When Pb3P2Se6 in P-3, #147 (+2% strain applied along the [1-100] axis) is calculated with SevenNet-l3i5 (machine-learned potential), the energy relative to the unstrained cell is 0.738 meV/atom and the uniaxial stress, positive in tension is 0.402 GPa.